Computed values

According to scalar-relativistic r2SCAN, a free pair of neutral fluorine and iridium atoms (Φ = V/V_C, with V_C the bare-nucleus Coulomb repulsion, lowest electronic state found) (remark: not checked against measurements) has a screening function φ(0.5 Å) of 0.0512, a screening function φ(0.6 Å) of 0.0331 and a screening function φ(0.7 Å) of 0.0214.